First-principles data

## magnesium zirconium titanium oxide Mg4ZrTiO8 [C2/m, monoclinic]
WC results
remark: doubtful
hole mass (harmonic mean over directions): 1.786 m_e

## cubic PbZrO3 [Pm-3m]
PBEsol results
remark: doubtful
hole mass (harmonic mean over directions): 1.587 m_e

## scandium indium gallium nitride Sc2In2GaN5 [Cm, monoclinic], under +4.5% shear between [100] and [010]
PBEsol results
remark: doubtful
hole mass (harmonic mean over directions): 0.490 m_e

## MgGe2ZrO5 [P3m1, trigonal], (0001) in-plane biaxial strain of -0.75%
optB88-vdW results
hole mass (harmonic mean over directions): 4.359 m_e

## lithium bismuth niobium oxide Li2BiNbO6 [R3, rhombohedral]
PBE+U results
remark: doubtful
hole mass (harmonic mean over directions): 2.544 m_e

## SnSi3O8 [P2/m, monoclinic], +1.5% strain applied along the [001] axis
r2SCAN results
hole mass (harmonic mean over directions): 1.389 m_e
energy relative to the unstrained cell: 1.615 meV/atom
uniaxial stress, positive in tension: 4.227 GPa

## cadmium magnesium sulfide Cd2MgS3 [P3m1, trigonal]
LDA (VWN) results
hole mass (harmonic mean over directions): 0.374 m_e

## AlN [Fm-3m]
PBE results
hole mass (harmonic mean over directions): 0.646 m_e

## Al4As3P [P-43m, cubic]
LDA results
hole mass (harmonic mean over directions): 0.262 m_e
shear modulus (Hill average): 44.36 GPa
Young's modulus (Hill average): 111.8 GPa
elastic constant C11: 118.1 GPa
elastic constant C12: 57.67 GPa

## ZrSi2O6 [C222], -1% uniaxial strain along [100]
PBE results
remark: doubtful
hole mass (harmonic mean over directions): 2.012 m_e

## yttrium scandium gallium nitride YSc2Ga2N5 [Imm2, orthorhombic]
PBEsol results
hole mass (harmonic mean over directions): 0.432 m_e

## ZrSnSe4 [I-4]
LDA results
remark: doubtful
hole mass (harmonic mean over directions): 0.602 m_e